DFT results

When chromium at the indium position in cubic In2O3 (charge +1, spin 1, on the In site with 6 O at a mean 2.19 Å, about C2 symmetry, nucleus: In with 6 O at 2.16 to 2.30 Å, 3.79 Å from the atom with the most spin, mean of 2 alike) is calculated with r2SCAN on HSE06 geometries (remark: the isotropic part lacks core polarization), the A_iso(¹¹⁵In) is 13.3 MHz and the b(¹¹⁵In) (A∥ = a + 2b) is 0.49 MHz. We ran r2SCAN on HSE06 geometries on platinum at the gallium position in InGaZnO4 [P2/m, monoclinic] (Ga and Zn ordered in rows, charge +2, spin 1/2, about C1 symmetry, nucleus: In with 6 O at 2.13 to 2.25 Å, 3.68 Å from the atom with the most spin) (remark: the isotropic part lacks core polarization) and found that its A_iso(¹¹⁵In) is -5.10 MHz and its b(¹¹⁵In) (A∥ = a + 2b) is 0.32 MHz.